## Zr3V2Zn (P4/mmm)
PET-OMAD-S (machine-learned potential) results
remark: not the ground state; without LO-TO splitting
ω_max(Γ): 222 cm⁻¹

## AlB3N4 (P-43m, cubic), pressure: 4 GPa
GGA-PBEsol results
remark: without LO-TO splitting
ω_max(Γ): 1034 cm⁻¹

## CsRbK2Cl4 (P2/m, monoclinic)
GGA-PBEsol results
remark: without LO-TO splitting
ω_max(Γ): 150 cm⁻¹

## Sc2RuGa (P4/mmm), at 1.5 GPa
r²SCAN results
remark: without LO-TO splitting
ω_max(Γ): 310 cm⁻¹

## Cs2Sn2O3 (R-3m, rhombohedral)
GAM results
remark: without LO-TO splitting
ω_max(Γ): 592 cm⁻¹

## Mg2CdS3 (Cc, monoclinic)
r²SCAN results
remark: without LO-TO splitting
ω_max(Γ): 349 cm⁻¹

## Mg2HgZnTe4 (Pmm2, orthorhombic), lattice fixed to that of Cd2HgZnTe4
N12 results
remark: without LO-TO splitting
ω_max(Γ): 247 cm⁻¹

## Zr2InN MAX phase
PET-OMat-S (machine-learned potential) results
remark: without LO-TO splitting
ω_max(Γ): 494 cm⁻¹

## SnGe3C2 (P3m1, trigonal), pressure: 7.5 GPa
PET-MAD-S 1.6 (machine-learned potential) results
remark: without LO-TO splitting
ω_max(Γ): 721 cm⁻¹

## Ba4TeSe3 (R-3m)
PET-MAD-S 1.6+D3(BJ) (machine-learned potential) results
remark: without LO-TO splitting
ω_max(Γ): 163 cm⁻¹

## GaAl2P3 (P3m1, trigonal), (0001) plane strained biaxially by -2.4%
r²SCAN results
remark: without LO-TO splitting
ω_max(Γ): 465 cm⁻¹

## Ba2AuN (R3m, rhombohedral)
GGA-PBEsol results
remark: without LO-TO splitting
ω_max(Γ): 339 cm⁻¹